Calculated properties

amorphous In-Zn oxide (In:Zn = 1:3), O atom (bonded to 2 In and 2 Zn; to 2 In and 1 Zn without the defect; 2.93 Å from the defect) at interstitial H (charge -1; as H on metal; nearest metals Zn at 1.7 Å, In at 1.9 Å, Zn at 2.6 Å, Zn at 2.8 Å and Zn at 3.2 Å) by DFT-r2SCAN (remark: such values missed their lab check; a learned potential made the glass; usually not the lowest form at this charge) -> C_Q(¹⁷O) 4.20 MHz, quadrupolar asymmetry parameter ηQ 0.53
amorphous InGaZnO₄ quenched at 3 K/ps, O atom (bonded to 3 In and 1 Zn; 3.29 Å from the defect) at interstitial H (charge +1; as a hydroxyl; nearest metals Zn at 2.6 Å, Ga at 2.6 Å, Zn at 2.7 Å, In at 2.8 Å and In at 3.2 Å) by DFT-r2SCAN (remark: such values missed their lab check; a learned potential made the glass; includes a lasting rearrangement of the glass) -> C_Q(¹⁷O) 2.16 MHz, quadrupolar asymmetry parameter ηQ 0.64
amorphous In-Ga-Zn-O (In:Ga:Zn = 3:1:2), O atom (bonded to 3 In and 1 Ga at 2.13 to 2.38 Å), melt-quench model no. 2, without defects by DFT-r2SCAN (remark: such values missed their lab check; a learned potential made the glass) -> C_Q(¹⁷O) 3.41 MHz, quadrupolar asymmetry parameter ηQ 0.19
amorphous In-Ga-Zn-O (In:Ga:Zn = 5:1:6), O atom (bonded to 4 In at 2.13 to 2.29 Å), melt-quench model no. 4, without defects by r2SCAN with semicore states (remark: such values missed their lab check; a learned potential made the glass) -> C_Q(¹⁷O) 3.65 MHz
amorphous In-Ga-Zn oxide (In:Ga:Zn = 4:1:1), O atom (bonded to 1 In, 1 Ga and 1 Zn; 2.40 Å from the defect) at interstitial H (charge -1; as H on metal; nearest metals Zn at 1.7 Å, Ga at 1.7 Å, Zn at 2.3 Å, Zn at 2.7 Å and Ga at 3.1 Å) by LAK on r2SCAN geometries (remark: such values missed their lab check; a learned potential made the glass; usually not the lowest form at this charge) -> C_Q(¹⁷O) 4.08 MHz
amorphous In-Ga-Zn-O (In:Ga:Zn = 3:1:1), O atom (bonded to 2 In, 1 Ga and 1 Zn; 2.64 Å from the defect) at an O vacancy holding one H (charge +1; as H on metal; the missing O was bonded to 3 In and 1 Ga; nearest metals Ga at 1.7 Å, In at 2.3 Å, In at 2.6 Å, In at 2.7 Å and In at 3.3 Å) by LAK on r2SCAN geometries (remark: such values missed their lab check; a learned potential made the glass; the sign means little, as η is near 1) -> C_Q(¹⁷O) -1.15 MHz
amorphous In-Ga-Zn-O (In:Ga:Zn = 2:2:1), O atom (bonded to 3 Ga at 1.81 to 1.90 Å), melt-quench model no. 2, without defects by HSE06 on r2SCAN geometries (remark: such values missed their lab check; a learned potential made the glass) -> C_Q(¹⁷O) 6.05 MHz
amorphous Ga2O3, O atom (bonded to 3 Ga at 1.82 to 1.89 Å), defect-free, quenched sample 4 by r2SCAN with semicore states (remark: such values missed their lab check; a learned potential made the glass) -> C_Q(¹⁷O) 5.08 MHz
amorphous In-Ga-Zn-O (In:Ga:Zn = 4:2:3), O atom (bonded to 1 In, 1 Ga and 1 Zn at 1.89 to 2.08 Å), melt-quench model no. 1, without defects by DFT-r2SCAN (remark: such values missed their lab check; a learned potential made the glass) -> C_Q(¹⁷O) -2.15 MHz, quadrupolar asymmetry parameter ηQ 0.84
amorphous In-Ga-Zn oxide (In:Ga:Zn = 1:3:6), O atom (bonded to 2 Ga and 1 Zn at 1.84 to 1.94 Å), defect-free, quenched sample 3 by LAK on r2SCAN geometries (remark: such values missed their lab check; a learned potential made the glass) -> C_Q(¹⁷O) 5.19 MHz
a-InGaO (In:Ga = 3:1), O atom (bonded to 2 In and 1 Ga at 1.80 to 2.15 Å), melt-quench model no. 3, without defects by LAK on r2SCAN geometries (remark: such values missed their lab check; a learned potential made the glass) -> C_Q(¹⁷O) 5.18 MHz
a-InZnO (In:Zn = 1:2), O atom (bonded to 3 In; to 3 In and 1 Zn without the defect; 3.13 Å from the defect) at interstitial H (charge +1; as a hydroxyl; nearest metals Zn at 2.4 Å, Zn at 2.6 Å, Zn at 2.6 Å, In at 2.7 Å and Zn at 2.8 Å) by LAK on r2SCAN geometries (remark: such values missed their lab check; a learned potential made the glass) -> C_Q(¹⁷O) 3.33 MHz
amorphous In-Ga-Zn oxide (In:Ga:Zn = 2:1:1), O atom (bonded to 2 In and 2 Zn at 1.97 to 2.24 Å), defect-free, quenched sample 1 by r2SCAN with semicore states (remark: such values missed their lab check; a learned potential made the glass; the sign means little, as η is near 1) -> C_Q(¹⁷O) -1.93 MHz
a-InGaO (In:Ga = 1:1), O atom (bonded to 2 In and 1 Ga; 1.88 Å from the defect) at interstitial H (charge -1; as a hydroxyl; nearest metals Ga at 2.5 Å, In at 2.6 Å, Ga at 2.8 Å, In at 3.2 Å and In at 3.3 Å) by HSE06 on r2SCAN geometries (remark: such values missed their lab check; a learned potential made the glass; metals trap two of the electrons, and in HSE06 such forms are almost never as stable as charge +1) -> C_Q(¹⁷O) -5.00 MHz
amorphous In-Ga-Zn-O (In:Ga:Zn = 2:3:1), O atom (bonded to 2 In and 1 Ga at 1.83 to 2.11 Å), melt-quench model no. 2, without defects by r2SCAN with semicore states (remark: such values missed their lab check; a learned potential made the glass) -> C_Q(¹⁷O) 5.56 MHz
a-InZnO (In:Zn = 1:1), O atom (bonded to 4 In; 2.85 Å from the defect) at interstitial H (charge +1; as a hydroxyl; nearest metals In at 2.3 Å, Zn at 2.5 Å, In at 2.6 Å, In at 2.6 Å and In at 2.9 Å) by LAK on r2SCAN geometries (remark: such values missed their lab check; a learned potential made the glass) -> C_Q(¹⁷O) -1.55 MHz
amorphous In-Ga-Zn oxide (In:Ga:Zn = 5:1:3), O atom (bonded to 2 In and 2 Zn; 3.26 Å from the defect) at an O vacancy holding two H (charge 0; as two H on metals; the missing O was bonded to 2 In and 1 Zn; nearest metals In at 2.1 Å, In at 2.1 Å, Zn at 2.2 Å, In at 3.2 Å and Zn at 3.2 Å) by DFT-r2SCAN (remark: such values missed their lab check; a learned potential made the glass) -> C_Q(¹⁷O) 5.26 MHz, quadrupolar asymmetry parameter ηQ 0.13
amorphous In-Ga-Zn-O (In:Ga:Zn = 1:3:2), O atom (bonded to 2 Ga and 1 Zn; 3.65 Å from the defect) at interstitial H (charge +1; as a hydroxyl; nearest metals Zn at 2.5 Å, In at 2.5 Å, Ga at 2.5 Å, Zn at 2.6 Å and In at 2.7 Å) by DFT-r2SCAN (remark: such values missed their lab check; a learned potential made the glass) -> C_Q(¹⁷O) 5.43 MHz, quadrupolar asymmetry parameter ηQ 0.08
amorphous In-Ga-Zn-O (In:Ga:Zn = 2:1:2), O atom (bonded to 2 In and 1 Ga; 3.17 Å from the defect) at an O vacancy (charge +2; the missing O was bonded to 1 In and 3 Zn; nearest metals Zn at 1.8 Å, Zn at 2.7 Å, In at 3.1 Å, Zn at 3.5 Å and Ga at 3.6 Å) by HSE06 on r2SCAN geometries (remark: such values missed their lab check; a learned potential made the glass; includes a lasting rearrangement of the glass) -> C_Q(¹⁷O) 4.40 MHz